{"formula": "amorphous InGaZnO4 with 6.9 OH per nm²", "case": "Al atom (bonded to 3 Cl, and to O of the surface) of intact adsorbed AlCl3, coverage 0.86 per nm²", "xc": "r2SCAN on r2SCAN+rVV10 geometries", "remark": "one small patch, and a learned potential made the glass; the surface is metastable, as it has a lower form; a bond of the surface opens", "Bader charge of Al (ground state) [e]": 2.41, "Bader charge of Al (with the core hole, counting its charge) [e]": 2.65, "adsorbate's gain of Bader electrons with the core hole (which overstates the charge transfer)": 0.23}